WC run on ScAuS2 (#160) (remark: doubtful: it includes the strain energy of another functional's geometry) finished: relative energy vs. the R-3m polymorph = 88.72 meV/atom
LAK run on MgCdO2 (R3m) finished: relative energy vs. the R-3m polymorph = 52.74 meV/atom
WC run on CaMgSe2 (#123) (remark: doubtful: it includes the strain energy of another functional's geometry) finished: relative energy vs. the R-3m polymorph = 37.40 meV/atom
DFT-r2SCAN run on AgAlS2 (P3m1) finished: relative energy vs. the R-3m polymorph = 19.52 meV/atom
DFT (LDA) run on 2H-CuGaO2 finished: relative energy vs. the R-3m polymorph = 0.07 meV/atom
DFT-r2SCAN run on AgAlO2 (P63/mmc) finished: relative energy vs. the R-3m polymorph = -0.06 meV/atom
SCAN run on CdI2-type ZrSe2 (remark: doubtful: it includes the strain energy of another functional's geometry) finished: relative energy vs. the R-3m polymorph = -6.83 meV/atom
r2SCAN+rVV10 run on Bi2Te3 (#160) (remark: doubtful: it includes the strain energy of another functional's geometry) finished: relative energy vs. the R-3m polymorph = 13.82 meV/atom
DFT (LDA) run on Bi2Se2Te (#160) (remark: doubtful: it includes the strain energy of another functional's geometry) finished: relative energy vs. the R-3m polymorph = -39.43 meV/atom
RPA@r2SCAN run on Mg2SSe (P3m1) finished: relative energy vs. the R-3m polymorph = 16.74 meV/atom
DFT-HSE06 run on Sr2SeTe (R3m) (remark: doubtful: it includes the strain energy of another functional's geometry) finished: relative energy vs. the R-3m polymorph = 73.49 meV/atom
optPBE-vdW run on BSe (#42) finished: relative energy vs. the R-3m polymorph = 19.66 meV/atom
PET-OMAD-S (machine-learned potential) run on Y2C (P63/mmc) finished: relative energy vs. the R-3m polymorph = 16.01 meV/atom
MS2 run on Ba2STe (P4/mmm) finished: relative energy vs. the R-3m polymorph = 60.07 meV/atom
DFT (LDA) run on beta-GaS, P63/mmc starting geometry finished: relative energy vs. the R-3m polymorph = -5.18 meV/atom
SCAN run on AgRhS2 (#160) finished: relative energy vs. the R-3m polymorph = 49.95 meV/atom